DFT results

| compound | space group | method | remark | formation energy [eV atom⁻¹] |
|---|---|---|---|---|
| monoclinic Sc2Au2Zn3 | C2/m | mBEEF | doubtful: it includes the strain energy of another functional's geometry | -0.65 |
| orthorhombic Ca2Pt2Ge | Fdd2 | optB88-vdW | doubtful: it includes the strain energy of another functional's geometry | -0.95 |
| monoclinic Zr3NiSi3 | C2/m | GGA-PBEsol | - | -1.02 |
| rhombohedral CdSnCl6 | R-3 | optB86b-vdW | doubtful: it includes the strain energy of another functional's geometry | -1.12 |
| rhombohedral LaYAsSb | R3m | r²SCAN | - | -1.63 |
| Ag6ZnGa5 | C2/m | r2SCAN+SOC | doubtful: it includes the strain energy of another functional's geometry | 0.04 |
| monoclinic SrSb2 | P21/m | PET-MAD-S 1.6 (machine-learned potential) | - | -0.82 |
| trigonal CaAg2Se2 | P-3m1 | PET-OMat-S (machine-learned potential) | - | -0.85 |
| tetragonal Zr2TiSi2 | P4/mbm | rSCAN | doubtful: it includes the strain energy of another functional's geometry | -0.91 |
| trigonal ordered HfSe0.5Te1.5 | P-3m1 | optPBE-vdW | - | -0.96 |
| monoclinic Ca4PtAu | C2/c | HSE | doubtful: it includes the strain energy of another functional's geometry | -0.66 |
| orthorhombic Al2MnWO8 | Cmmm | r²SCAN | - | -2.61 |